DFT results

Compound  Symmetry  Functional  Volume [Å³/atom]
Cr4Hf2Ge5  Ibam  r²SCAN  15.7
CrRbP2Se5S2  C2  r2SCAN+rVV10  26.4